DFT results

| Formula | Space group | System | Method | Remark | Result |
|---|---|---|---|---|---|
| ordered Zr$_{0.5}$Ti$_{0.5}$C | R$\bar{3}$m | (11$\bar{2}$0) face, film thickness 4.8 Å | DFT-LDA | doubtful: it includes the strain energy of another functional's geometry | γ$_{surf}$ 3.85 J m-2 |
| Al$_2$CuNi$_2$Pt | P4mm | (110) face, film thickness 8.2 Å | r2SCAN-L | - | computed band gap 0.00 eV |
| beta-NTa$_2$ | - | Ta-site Ga, x_Ga = 16.7% | WC | - | electronic DOS in a window of about ±0.4 eV centered on the Fermi energy 0.351 states/eV per atom |
| CaHfO$_8$Sr$_5$ | Immm | - | DFT-LDA | doubtful: it includes the strain energy of another functional's geometry | mixing energy relative to Sr$_6$HfO$_8$ and Ca$_6$HfO$_8$ in the Fm$\bar{3}$m structure 13.20 meV atom⁻¹ |